With PBEsol, we obtain for Pt3AuInBi2Te in P3m1 a shear modulus of 27 GPa and a Young's modulus of 74 GPa.